Calculated properties

Calculations on a Si atom (in a molecule with no bond to the surface; bonded to N and 3 C) of intact adsorbed SiMe3(NEt2) on 1 ML H(fcc)/Ru(0001) (coverage 0.99 per nm²) with r2SCAN ΔSCF on r2SCAN+rVV10 geometries (remark: its lab check passed, but had no case like this; at best metastable, as a reacted form is lower; the hole is probably overscreened in this small cell) yield a Si 2p3/2 BE (vs. EF, one-point calibration to experiment) of 100.10 eV.